Computed values

Pt3TiTeSe7 (space group Cm) was studied in rev-vdW-DF2, where its E_f equals -0.50 eV atom⁻¹. Within PBEsol, tetragonal Ba2BiI (space group #123) is found to have an E_f of -1.37 eV atom⁻¹. Mn6BGe2 (space group P-62m) (+1.5% uniaxial strain along [11-20]) was studied in SevenNet-l3i5 (machine-learned potential), where its V/N equals 11.4 Å^3/atom. tetragonal SmFe2C2 (space group #139) (+1.5% biaxial strain in the (100) plane) was studied in PBEsol, where its V/N equals 11.8 Å^3/atom.